Computed values

* the aqueous oxidation of the Si-H bond of Si(AsH2)(SiH3)(OH)-H (a cluster model of silicon with arsenic) by H2O2, 3 further explicit waters, etchant at 1 mol/L, multistep oxidation: ωB97M-V/SMD//B3LYP-D4 (remark: this method missed its lab check) Gibbs energy barrier at 25 °C (largest rise from the reactants or any minimum reached first) 126.7 kJ/mol, log10 of the Eyring rate per bond in s⁻¹ (25 °C, 1 mol/L of etchant) -9.4, log10 of the second-order Eyring rate constant per bond in L mol⁻¹ s⁻¹ (25 °C, dilute limit) -9.4
* aqueous etch step in which HF2⁻ breaks the Si-O bond of the Ti-silicate cluster Si(OH)3-OTi(OH)3, 3 additional explicit water molecules, 1 M etchant, associative pathway, not the lowest path found: PBE0-D3(BJ)/SMD//B3LYP-D4 (remark: this method missed its lab check; the metal has fewer neighbors than in many solids, so may react far more easily than its film; the metal may hold too few waters; forms with a further bridge, which can be much lower, were left out) Gibbs energy barrier at 25 °C (largest rise from the reactants or any minimum reached first) 59.9 kJ/mol
* HF2⁻-induced Si–C bond scission in SiF3–CH3 (low-k OSG cluster model) in aqueous solution, no further explicit waters, etchant at 1 mol/L, associative path: ωB97M-V/C-PCM//B3LYP-D4 (remark: this method missed its lab check; with so few waters the separated reactants lie too high, so the etchant seems too reactive) Gibbs energy barrier at 25 °C (largest rise from the reactants or any minimum reached first) 117.3 kJ/mol, log10 of the Eyring rate per bond in s⁻¹ (25 °C, 1 mol/L of etchant) -7.8
* aqueous Zr(OH)2F-OZr(OH)3 + OH⁻ reaction (Zr–O cleavage, ZrO2 cluster model), hydrolysis in 1 M etchant with 3 extra explicit solvent waters: r²SCAN-D4/SMD//B3LYP-D4 (remark: this method missed its lab check; the metal has fewer neighbors than in many solids, so may react far more easily than its film; the metal may hold too few waters; ωB97M-V's barriers on metals are below measured ones; forms with a further bridge, which can be much lower, were left out) Gibbs energy barrier at 25 °C (largest rise from the reactants or any minimum reached first) 46.7 kJ/mol, log10 of the Eyring rate per bond in s⁻¹ (25 °C, 1 mol/L of etchant) 4.6
* HF2⁻-induced Si–C bond scission in Si(OH)F2–CH3 (low-k OSG cluster model) in aqueous solution, microsolvated by 3 extra waters, 1 mol/L etchant, associative route: ωB97M-V/SMD//B3LYP-D4 (remark: this method missed its lab check; B3LYP-D4 and ωB97M-V disagree, so the saddle may be misplaced) Gibbs energy barrier at 25 °C (largest rise from the reactants or any minimum reached first) 122.2 kJ/mol, log10 of the Eyring rate per bond in s⁻¹ (25 °C, 1 mol/L of etchant) -8.6, log10 of the second-order Eyring rate constant per bond in L mol⁻¹ s⁻¹ (25 °C, dilute limit) -8.6
* HF2⁻-mediated Si–N bond breaking in the Si(NHSiH3)(NH2)2-NHSiH3 cluster model of silicon nitride in water, microsolvated by 3 extra waters, 1 mol/L etchant, associative route: r²SCAN-D4/SMD//B3LYP-D4 (remark: this method missed its lab check; probably overstates the barrier, as another protonated group would leave first; ωB97M-V's Si-N barriers are far below those from measured etch rates) Gibbs energy barrier at 25 °C (largest rise from the reactants or any minimum reached first) 55.8 kJ/mol, log10 of the Eyring rate per bond in s⁻¹ (25 °C, 1 mol/L of etchant) 3.0
* aqueous Si–N hydrolysis of the Si(OH)3-NHSiH3 cluster model of SiN_x with water as the attacking species, 3 additional explicit water molecules, pure water, associative pathway, not the lowest one found: PBE0-D3(BJ)/SMD//B3LYP-D4 (remark: this method missed its lab check; ωB97M-V's Si-N barriers are far below those from measured etch rates) Gibbs energy barrier at 25 °C (largest rise from the reactants or any minimum reached first) 87.0 kJ/mol
* cleavage of the Ge-H bond in Ge(GeH3)2F-H (Ge cluster model) by aqueous OH⁻, 3 additional explicit water molecules, 1 M etchant, associative pathway, not the lowest path found: PBE0-D3(BJ)/SMD//B3LYP-D4 (remark: this method missed its lab check; ωB97M-V's barriers for Ge and SiGe are far above those from measured etch rates) Gibbs energy barrier at 25 °C (largest rise from the reactants or any minimum reached first) 90.6 kJ/mol
* the aqueous cleavage of the Hf-N bond of Hf(NH2)3-NHHf(NH2)3 (a cluster model of a nitrogen-rich nitride of Hf) by acid hydrolysis with H3O⁺, 3 further explicit waters, etchant at 1 mol/L, hydrolysis: ωB97M-V/SMD//B3LYP-D4 (remark: this method missed its lab check; the metal has fewer neighbors than in many solids, so may react far more easily than its film; the metal may hold too few waters; ωB97M-V's barriers on metals are below measured ones; forms with a further bridge, which can be much lower, were left out) Gibbs energy barrier at 25 °C (largest rise from the reactants or any minimum reached first) 35.9 kJ/mol, log10 of the Eyring rate per bond in s⁻¹ (25 °C, 1 mol/L of etchant) 6.5
* OH⁻-induced Si–O scission of Si(NH2)2(OH)-OSiH3 (SiON cluster model) in water, microsolvated by 3 extra waters, 1 mol/L etchant, associative route: r²SCAN-D4/SMD//B3LYP-D4 (remark: this method missed its lab check) Gibbs energy barrier at 25 °C (largest rise from the reactants or any minimum reached first) 54.6 kJ/mol, log10 of the Eyring rate per bond in s⁻¹ (25 °C, 1 mol/L of etchant) 3.2
* HF2⁻-induced Si–N scission of Si(OSiH3)2(OH)-NHSiH3 (SiON cluster model) in water, microsolvated by 3 extra waters, 1 mol/L etchant, associative route: LC-ωPBE-D3(BJ)/SMD//B3LYP-D4 (remark: this method missed its lab check; a lower path may exist; ωB97M-V's Si-N barriers are far below those from measured etch rates) Gibbs energy barrier at 25 °C (largest rise from the reactants or any minimum reached first) 64.2 kJ/mol, log10 of the Eyring rate per bond in s⁻¹ (25 °C, 1 mol/L of etchant) 1.5
* reaction in water in which the HO2⁻ anion oxidizes the Ge–H bond of the Ge cluster model Ge(GeH3)2F-H, explicit solvation by 3 extra waters, 1 molar etchant, oxidation in more than one elementary step: r²SCAN-D4/SMD//B3LYP-D4 (remark: this method missed its lab check; ωB97M-V's barriers for Ge and SiGe are far above those from measured etch rates) Gibbs energy barrier at 25 °C (largest rise from the reactants or any minimum reached first) 69.1 kJ/mol, log10 of the Eyring rate per bond in s⁻¹ (25 °C, 1 mol/L of etchant) 0.7
* aqueous cleavage of the Si-Si bond of SiF-Si at a corner of a ten-atom cage cut from silicon and capped with H, as on a (111) face (a cluster model of silicon) by F⁻, 3 additional explicit water molecules, 1 M etchant, associative pathway, not the lowest path found: LC-ωPBE-D3(BJ)/SMD//B3LYP-D4 (remark: this method missed its lab check) Gibbs energy barrier at 25 °C (largest rise from the reactants or any minimum reached first) 106.4 kJ/mol
* aqueous H2O2 oxidation of the Si–H bond in the SiGe model cluster Si(GeH3)2(OH)–H, explicit solvation by 3 extra waters, 1 molar etchant, oxidation in more than one elementary step: r²SCAN-D4/SMD//B3LYP-D4 (remark: this method missed its lab check) Gibbs energy barrier at 25 °C (largest rise from the reactants or any minimum reached first) 71.2 kJ/mol, log10 of the Eyring rate per bond in s⁻¹ (25 °C, 1 mol/L of etchant) 0.3
* reaction Si(OH)2F-OSi(OH)3 + HO2⁻ (aq, Si-O cleavage, anion O-O bond kept, SiO2 cluster model), microsolvated by 3 extra waters, 1 mol/L etchant, associative route: PBE0-D3(BJ)/SMD//B3LYP-D4 (remark: this method missed its lab check) Gibbs energy barrier at 25 °C (largest rise from the reactants or any minimum reached first) 58.7 kJ/mol, log10 of the Eyring rate per bond in s⁻¹ (25 °C, 1 mol/L of etchant) 2.5
* SiF2O(SiH2O)2 ring + HF2⁻ reaction (aqueous, Si-O cleavage at SiF2-O, strained SiO2 cluster model), +3 explicit H2O, 1 M etchant, associative route, 2nd alternative to the lowest route found: ωB97M-V/SMD//B3LYP-D4 (remark: this method missed its lab check) Gibbs energy barrier at 25 °C (largest rise from the reactants or any minimum reached first) 18.1 kJ/mol
* H2F3⁻-mediated Si–N bond breaking in the Si(NH2)2F-NHSiH3 cluster model of silicon nitride in water, microsolvated by 3 extra waters, 1 mol/L etchant, associative route: ωB97M-V/SMD//B3LYP-D4 (remark: this method missed its lab check; probably overstates the barrier, as another protonated group would leave first; ωB97M-V's Si-N barriers are far below those from measured etch rates) Gibbs energy barrier at 25 °C (largest rise from the reactants or any minimum reached first) 42.7 kJ/mol, log10 of the Eyring rate per bond in s⁻¹ (25 °C, 1 mol/L of etchant) 5.3
* the aqueous cleavage of the Si-O bond of Si(OH)3-OSi(OH)3 (a cluster model of SiO2) by OH⁻, 3 further explicit waters, etchant at 1 mol/L, an alternative to the lowest path found, associative path: r²SCAN-D4/SMD//B3LYP-D4 (remark: this method missed its lab check) Gibbs energy barrier at 25 °C (largest rise from the reactants or any minimum reached first) 60.3 kJ/mol
* aqueous Si-O scission with HF as the etching species (Si(OSiH3)2(OH)-OH cluster for SiO2), microsolvated by 3 extra waters, 1 mol/L etchant, associative route: DLPNO-CCSD(T)/CBS//B3LYP-D4 plus ωB97M-V/SMD solvation (remark: this method missed its lab check) Gibbs energy barrier at 25 °C (largest rise from the reactants or any minimum reached first) 68.2 kJ/mol, log10 of the Eyring rate per bond in s⁻¹ (25 °C, 1 mol/L of etchant) 0.8
* Si–Si scission by H2O(l) at SiH(OH)-Si in a Si(100) cluster model (edge site, H-terminated Si10 cage), neat H₂O, direct path not via an adduct, 3 added explicit H₂O: ωB97M-V/C-PCM//B3LYP-D4 (remark: this method missed its lab check) Gibbs energy barrier at 25 °C (largest rise from the reactants or any minimum reached first) 86.3 kJ/mol, log10 of the Eyring rate per bond in s⁻¹ (25 °C, in pure water) -2.3
* aqueous oxidation of the Si-H bond of Si(BH3⁻)(SiH3)(OH)-H (a cluster model of silicon with boron) by HO2⁻, explicit solvation by 3 extra waters, 1 molar etchant, oxidation in more than one elementary step: r²SCAN-D4/SMD//B3LYP-D4 (remark: this method missed its lab check; continuum solvation is poor at so high a charge) Gibbs energy barrier at 25 °C (largest rise from the reactants or any minimum reached first) 53.9 kJ/mol, log10 of the Eyring rate per bond in s⁻¹ (25 °C, 1 mol/L of etchant) 3.3
* the aqueous cleavage of the Si-O bond of Si(OH)2-O in the ring Si(OH)2O(Si(OH)2O) (a cluster model of strained SiO2) by acid hydrolysis with H3O⁺, 3 further explicit waters, etchant at 1 mol/L, an alternative to the lowest path found, associative path: PBE0-D3(BJ)/SMD//B3LYP-D4 (remark: this method missed its lab check; probably too high, as the hydronium must stay beside the bond) Gibbs energy barrier at 25 °C (largest rise from the reactants or any minimum reached first) 55.2 kJ/mol
* the aqueous oxidation of the Ge-Sn bond of Ge(OH)3-SnH3 (a cluster model of GeSn) by peracetic acid, 3 further explicit waters, etchant at 1 mol/L, multistep oxidation: r²SCAN-D4/SMD//B3LYP-D4 (remark: this method missed its lab check; B3LYP-D4 and ωB97M-V disagree, so the saddle may be misplaced) Gibbs energy barrier at 25 °C (largest rise from the reactants or any minimum reached first) 81.4 kJ/mol, log10 of the Eyring rate per bond in s⁻¹ (25 °C, 1 mol/L of etchant) -1.5
* the aqueous cleavage of the Si-N bond of Si(NHSiH3)3-NH2 (a cluster model of silicon nitride) by water (helped by HF), 3 further explicit waters, etchant at 1 mol/L, an alternative to the lowest path found, associative path: PBE0-D3(BJ)/SMD//B3LYP-D4 (remark: this method missed its lab check; ωB97M-V's Si-N barriers are far below those from measured etch rates) Gibbs energy barrier at 25 °C (largest rise from the reactants or any minimum reached first) 81.2 kJ/mol
* the aqueous cleavage of the Si-O bond of Si(CH3)-O at a corner of the cage Si4O6, whose other corners bear H (a cluster model of a low-k organosilicate) by acid hydrolysis with H3O⁺, 3 further explicit waters, etchant at 1 mol/L, an alternative to the lowest path found, associative path: ωB97M-V/SMD//B3LYP-D4 (remark: this method missed its lab check; probably too high, as the hydronium must stay beside the bond) Gibbs energy barrier at 25 °C (largest rise from the reactants or any minimum reached first) 84.8 kJ/mol
* SiH(GeH3)2-H + HF (Si-H cleavage in water, SiGe cluster model), microsolvated by 3 extra waters, 1 mol/L etchant, associative route: r²SCAN-D4/SMD//B3LYP-D4 (remark: this method missed its lab check) Gibbs energy barrier at 25 °C (largest rise from the reactants or any minimum reached first) 72.7 kJ/mol, log10 of the Eyring rate per bond in s⁻¹ (25 °C, 1 mol/L of etchant) 0.1
* HF attack in aqueous solution that breaks the Si–Si bond of Si(OH)F-Si on a (100)-type edge of a ten-atom silicon cage passivated with hydrogen, microsolvated by 3 extra waters, 1 mol/L etchant, associative route: PBE0-D3(BJ)/SMD//B3LYP-D4 (remark: this method missed its lab check) Gibbs energy barrier at 25 °C (largest rise from the reactants or any minimum reached first) 57.2 kJ/mol, log10 of the Eyring rate per bond in s⁻¹ (25 °C, 1 mol/L of etchant) 2.8
* aqueous cleavage of the Hf-O bond of Hf(OH)3-OTi(OH)3 (a cluster model of doped or mixed HfO2) by acid hydrolysis with H3O⁺, hydrolysis in 1 M etchant with 3 extra explicit solvent waters: PBE0-D3(BJ)/SMD//B3LYP-D4 (remark: this method missed its lab check; the metal has fewer neighbors than in many solids, so may react far more easily than its film; the metal may hold too few waters; ωB97M-V's barriers on metals are below measured ones; forms with a further bridge, which can be much lower, were left out) Gibbs energy barrier at 25 °C (largest rise from the reactants or any minimum reached first) 68.5 kJ/mol, log10 of the Eyring rate per bond in s⁻¹ (25 °C, 1 mol/L of etchant) 0.8
* aqueous cleavage of the Ge-N bond of Ge(OH)3-NHGeH3 (a cluster model of germanium oxynitride) by HF, microsolvated by 3 extra waters, 1 mol/L etchant, associative route: r²SCAN-D4/SMD//B3LYP-D4 (remark: this method missed its lab check) Gibbs energy barrier at 25 °C (largest rise from the reactants or any minimum reached first) 41.5 kJ/mol, log10 of the Eyring rate per bond in s⁻¹ (25 °C, 1 mol/L of etchant) 5.5
* aqueous Ge-Sn scission with HF as the etching species (GeH2(OH)-SnH3 cluster for GeSn), microsolvated by 3 extra waters, 1 mol/L etchant, associative route: PBE0-D3(BJ)/SMD//B3LYP-D4 (remark: this method missed its lab check) Gibbs energy barrier at 25 °C (largest rise from the reactants or any minimum reached first) 112.3 kJ/mol, log10 of the Eyring rate per bond in s⁻¹ (25 °C, 1 mol/L of etchant) -6.9
* the aqueous cleavage of the Si-O bond of Si(OSiH3)2(OH)-OSiH3 (a cluster model of SiO2) by H3PO4, 3 further explicit waters, etchant at 1 mol/L, associative path: ωB97M-V/C-PCM//B3LYP-D4 (remark: this method missed its lab check) Gibbs energy barrier at 25 °C (largest rise from the reactants or any minimum reached first) 75.4 kJ/mol, log10 of the Eyring rate per bond in s⁻¹ (25 °C, 1 mol/L of etchant) -0.4
* F⁻-promoted Si–O bond hydrolysis of the SiO2 cluster model Si(OH)2F-OSi(OH)3 in water, microsolvated by 3 extra waters, 1 mol/L etchant, associative route: r²SCAN-D4/SMD//B3LYP-D4 (remark: this method missed its lab check) Gibbs energy barrier at 25 °C (largest rise from the reactants or any minimum reached first) 61.3 kJ/mol, log10 of the Eyring rate per bond in s⁻¹ (25 °C, 1 mol/L of etchant) 2.1